Computed values

With DFT-r2SCAN, we obtain for ordered W₀.₂Mo₀.₈ (space group I4/m, tetragonal) an electric field gradient Vzz at W of 0.50 ×10²¹ V/m², an asymmetry parameter η of the W EFG tensor of 0.00, an electric field gradient Vzz at Mo of 0.81 ×10²¹ V/m², an asymmetry parameter η of the Mo EFG tensor of 0.83, a magnitude of CQ(Mo) of 0.430 MHz and a highest nuclear quadrupole resonance frequency of molybdenum of 0.117 MHz. Calculations on Ta4SiP (space group P4/mcc) with DFT-r2SCAN yield an electric field gradient Vzz at Ta of -13.4 ×10²¹ V/m², an asymmetry parameter η of the Ta EFG tensor of 0.73, a magnitude of CQ(Ta) of 1024 MHz, a highest nuclear quadrupole resonance frequency of tantalum of 207 MHz, an electric field gradient Vzz at Si of 4.16 ×10²¹ V/m² and an asymmetry parameter η of the Si EFG tensor of 0.00. With DFT-r2SCAN, we obtain for Ba2Zn2Al (space group C2/m) an electric field gradient Vzz at Al of -0.36 ×10²¹ V/m², an asymmetry parameter η of the Al EFG tensor of 0.51, a magnitude of CQ(Al) of 1.29 MHz and a highest nuclear quadrupole resonance frequency of aluminum of 0.371 MHz. Calculations on Al₂CuIr₂VTi₂ (space group P-4m2, tetragonal) with DFT-r2SCAN yield an electric field gradient Vzz at Ti of 0.13 ×10²¹ V/m², an asymmetry parameter η of the Ti EFG tensor of 0.44, a magnitude of CQ(Ti) of 0.765 MHz, a highest nuclear quadrupole resonance frequency of titanium of 0.161 MHz, an electric field gradient Vzz at V of -0.12 ×10²¹ V/m² and an asymmetry parameter η of the V EFG tensor of 0.00. With DFT-r2SCAN, we obtain for W2PdPt3 (space group Pmm2) an electric field gradient Vzz at Pd of -3.13 ×10²¹ V/m², an asymmetry parameter η of the Pd EFG tensor of 0.51, a magnitude of CQ(Pd) of 50.0 MHz and a highest nuclear quadrupole resonance frequency of palladium of 14.3 MHz. Calculations on Cu₄NiZr (space group F-43m, cubic) with DFT-r2SCAN yield an electric field gradient Vzz at Zr of 0.00 ×10²¹ V/m², an electric field gradient Vzz at Ni of 0.00 ×10²¹ V/m², an electric field gradient Vzz at Cu of -2.77 ×10²¹ V/m², an asymmetry parameter η of the Cu EFG tensor of 0.00, a magnitude of CQ(Cu) of 14.7 MHz and a highest nuclear quadrupole resonance frequency of copper of 7.37 MHz. With r2SCAN+U, we obtain for Fe₃ZnCs₂F₁₂ (space group C2/m, monoclinic) an electric field gradient Vzz at Cs of -1.00 ×10²¹ V/m², an asymmetry parameter η of the Cs EFG tensor of 0.98, a magnitude of CQ(Cs) of 0.083 MHz, a highest nuclear quadrupole resonance frequency of cesium of 0.016 MHz, an electric field gradient Vzz at Zn of -2.58 ×10²¹ V/m² and an asymmetry parameter η of the Zn EFG tensor of 0.39. With DFT-r2SCAN, we obtain for Y2CuGe3 (space group Pmm2) an electric field gradient Vzz at Cu of 0.86 ×10²¹ V/m², an asymmetry parameter η of the Cu EFG tensor of 0.27, a magnitude of CQ(Cu) of 4.58 MHz and a highest nuclear quadrupole resonance frequency of copper of 2.32 MHz. Calculations on C26H36Cd2N2Se6 (space group P-1) with r2SCAN+rVV10 yield an electric field gradient Vzz at N of -0.141 ×10²¹ V/m², an asymmetry parameter η of the N EFG tensor of 0.62, a magnitude of CQ(N) of 0.070 MHz, a highest nuclear quadrupole resonance frequency of nitrogen of 0.063 MHz, an electric field gradient Vzz at Cd of 9.22 ×10²¹ V/m² and an asymmetry parameter η of the Cd EFG tensor of 0.75. With DFT-r2SCAN, we obtain for KLiCdO2 (space group C2/m) an electric field gradient Vzz at K of -2.78 ×10²¹ V/m², an asymmetry parameter η of the K EFG tensor of 0.03, a magnitude of CQ(K) of 4.05 MHz, a highest nuclear quadrupole resonance frequency of potassium of 2.02 MHz, an electric field gradient Vzz at Li of -0.08 ×10²¹ V/m² and an asymmetry parameter η of the Li EFG tensor of 0.53. Calculations on HfZnAl (space group Imma) with DFT-r2SCAN yield an electric field gradient Vzz at Hf of 2.73 ×10²¹ V/m², an asymmetry parameter η of the Hf EFG tensor of 0.62, a magnitude of CQ(Hf) of 222 MHz, a highest nuclear quadrupole resonance frequency of hafnium of 45.7 MHz, an electric field gradient Vzz at Zn of 2.55 ×10²¹ V/m² and an asymmetry parameter η of the Zn EFG tensor of 0.09. Calculations on SnBa₂SbS₅ (space group Cmc2₁, orthorhombic) with r2SCAN+rVV10 yield an electric field gradient Vzz at Sn of -9.54 ×10²¹ V/m², an asymmetry parameter η of the Sn EFG tensor of 0.86, an electric field gradient Vzz at Sb of 17.4 ×10²¹ V/m², an asymmetry parameter η of the Sb EFG tensor of 0.98, a magnitude of CQ(Sb) of 228 MHz and a highest nuclear quadrupole resonance frequency of antimony of 60.5 MHz. Calculations on ordered CuIn₀.₅Ga₁.₅ (space group P-4m2, tetragonal) with DFT-r2SCAN yield an electric field gradient Vzz at Cu of -0.07 ×10²¹ V/m², an asymmetry parameter η of the Cu EFG tensor of 0.27, a magnitude of CQ(Cu) of 0.351 MHz, a highest nuclear quadrupole resonance frequency of copper of 0.177 MHz, an electric field gradient Vzz at In of -1.38 ×10²¹ V/m² and an asymmetry parameter η of the In EFG tensor of 0.00. Calculations on BiSeBr (space group Pnma, orthorhombic) with r2SCAN+rVV10 yield an electric field gradient Vzz at Br of -17.5 ×10²¹ V/m², an asymmetry parameter η of the Br EFG tensor of 0.42, a magnitude of CQ(Br) of 130 MHz and a highest nuclear quadrupole resonance frequency of bromine of 67.1 MHz. Calculations on LaMgCu2 (space group Pmmn) with DFT-r2SCAN yield an electric field gradient Vzz at La of 0.36 ×10²¹ V/m², an asymmetry parameter η of the La EFG tensor of 0.73, a magnitude of CQ(La) of 1.77 MHz, a highest nuclear quadrupole resonance frequency of lanthanum of 0.358 MHz, an electric field gradient Vzz at Mg of 1.60 ×10²¹ V/m² and an asymmetry parameter η of the Mg EFG tensor of 0.84. Calculations on SrN₂H₄ (space group P2₁/c, monoclinic) with DFT-r2SCAN yield an electric field gradient Vzz at Sr of -3.47 ×10²¹ V/m², an asymmetry parameter η of the Sr EFG tensor of 0.09, a magnitude of CQ(Sr) of 25.6 MHz and a highest nuclear quadrupole resonance frequency of strontium of 4.26 MHz.